DFT results

## CoTi2 in I4/mcm, (100) surface plane, 8.7-Å-thick slab
DFT (PBEsol) results
work function Φ: 2.93 eV

## Ti4C2GeSn in P-6m2, (11-20) surface plane, 7.8-Å-thick slab
vdW-DF results
work function Φ: 3.32 eV

## Al3Zn4 in P6_3/m, (0001) surface plane, 11.5-Å-thick slab
DFT (PBEsol) results
work function Φ: 4.05 eV

## Mo2Ti3, film with its surfaces parallel to the (0001) planes, t_film ≈ 9 Å, surface ∥ parent {111}_cubic, outermost Ti → Mn
HSE12s results
work function Φ: 4.73 eV

## In2Hf, film with its surfaces parallel to the (010) planes, with a thickness of about 14 Å
HISS results
remark: doubtful
work function Φ: 3.92 eV

## Cu6Ag in R-3, (11-20) surface plane, 10.2-Å-thick slab
DFT (PBEsol) results
work function Φ: 4.57 eV

## Ni8Mo in I4/mmm, (100) surface plane, 7.4-Å-thick slab
hybrid DFT (HSE06) results
remark: doubtful
work function Φ: 4.34 eV

## ScPtGaAl, (110) film, about 12 Å thick (on the ordered crystal's own axes), with Zr for the outermost Sc
DFT (PBEsol) results
work function Φ: 3.59 eV

## NbTaTi2N4 in I4/mmm, (100) surface plane, 8.6-Å-thick slab
DFT (PBEsol) results
work function Φ: 2.98 eV

## La2AlSi in Amm2, (010) surface, 4.5 Å film
HISS+SOC results
work function Φ: 2.91 eV

## Ti2CAs in R-3m, (11-20) surface plane, 7.9-Å-thick slab
hybrid DFT (HSE06) results
work function Φ: 4.27 eV

## Pd2PtGe4 in R-3m, (11-20) surface plane, 9.8-Å-thick slab
hybrid DFT (HSE06) results
work function Φ: 4.71 eV